First-principles data

| Crystal | System | Theory | Remark | Change in adsorbate binding energy from the clean surface (positive = weakened, negative = strengthened) [eV] |
|---|---|---|---|---|
| incoming H atom adsorbed on Ir(111) with 3.7 N per nm² already on the surface | lateral cell area: 1.61 nm² | r2SCAN+rVV10//rev-vdW-DF2 | the same calculation in rev-vdW-DF2 missed its lab check on clean surfaces; the clean surface's cell may differ in width | 0.01 |
| Mo(CH$_{2}$CHCHCH$_{2}$)$_{3}$ on O/Mo(110) at an O precoverage of 11.4 atoms/nm² | lateral cell area: 1.75 nm² | optB88-vdW//rev-vdW-DF2 | the same calculation in rev-vdW-DF2 missed its lab check on clean surfaces; an adsorbed state may be short-lived; the layer has a lower arrangement that the search missed; it binds differently on the clean surface | 4.02 |